Calculated properties

Compound; Space group; Case; measured; Functional; Remark; Result
NiNbZrSi3; Amm2, #38; -; -; LDA; -; atomic volume 15.0 Å3/atom
IrRuMnNb; F-43m, #216; +1% (111) biaxial strain; -; HSE06; -; "mean density of states in a window of roughly ±0.2 eV centred on EF 0.116 states/eV per atom; electron spin polarization in an energy window around EF -7.82 %; largest single-site spin moment (m_max) 4.295 Bohr magnetons; energy difference ΔE with respect to the unstrained lattice 4.260 meV atom⁻¹; average in-plane normal stress (+ tensile, − compressive) 4.503 GPa"
Ga2In2PNAs2; Pm, #6; -; -; r2SCAN; -; "mass density 5.468 g/cc; nearest-neighbor distance averaged over all atoms 2.235 Å; lattice parameter along the a axis 6.466 Å; b lattice parameter 3.923 Å; unit cell dimension c 6.751 Å; conventional unit cell angle β 90.04 °"
ordered In0.75Al0.25As0.5Sb0.5; P3m1, #156; -; -; PBEsol; -; E_f -0.12 eV per atom
RbCsTl2BrCl3; Pm; -; -; HSE06; -; calculated minimum vertical band gap 4.303 eV
CaScLiS3; C2/m; -; -; GAM; doubtful: it includes the strain energy of another functional's geometry; E_f -1.50 eV per atom
MgSc2GeN4; I-42m; on the lattice of MgSc2SiN4; -; HSE06; -; calculated band gap 4.13 eV
TiTe; I41md; -; -; SOGGA11; -; lowest zone-center optical phonon frequency (negative if imaginary) 108.3 cm⁻¹
TiZrMgO5; Cmc21, #36; -; -; r²SCAN+D3(BJ)-ATM; doubtful; hole effective mass mh* harmonically averaged over directions 1.190 m₀
Sr2FeH6; Fm-3m; -; -; PBEsol; doubtful; hole effective mass mh* harmonically averaged over directions 7.670 m₀
LaRuNAs; P4/nmm; -; -; BEEF-vdW; -; E_f -0.81 eV per atom
TaLi3O4; C2/m, #12; +2% (001) biaxial strain; -; r2SCAN; doubtful: two programs disagree under PBEsol; lowest zone-center optical phonon frequency (negative if imaginary) 61.46 cm⁻¹
ordered In0.25Ga0.5Al0.25P; P-42m, #111; -; -; DD-r²SCANH; -; calculated band gap 2.28 eV
Pd2Mg; Fd-3m, #227; -; -; MACE-MPA-0 (machine-learned potential); without LO-TO splitting; highest optical phonon frequency at Γ 290 cm⁻¹
zinc-blende CdTe; F-43m; -; band gap 1.43 eV (zincblende, 298 K); TASK; -; calculated band gap 1.91 eV
SnTi3; P4/mmm, #123; -; -; r2SCAN; -; "mean density of states in a window of roughly ±0.2 eV centred on EF 1.221 states/eV per atom; Fermi-surface average of vF 1.959 10⁵ m/s; direction-averaged Drude plasma frequency 2.876 eV; Drude plasma frequency for light polarized in the basal plane 2.872 eV; intraband plasma frequency ωp (E ∥ c) 2.883 eV; product of resistivity and electron mean free path, averaged over directions 16.66 10⁻¹⁶ Ω m²"